DFT results

AgCoF11Hf2 (No. 12); PBE+U; volume 15.1 Å³/atom
Ga2S2Te (No. 109), ε_biax = -3.6% in the (001) plane, all other strains zero; MACE-MPA-0+D3(BJ) (machine-learned potential); elastic strain energy 17.39 meV per atom; mean in-plane stress (negative in compression) -3.232 GPa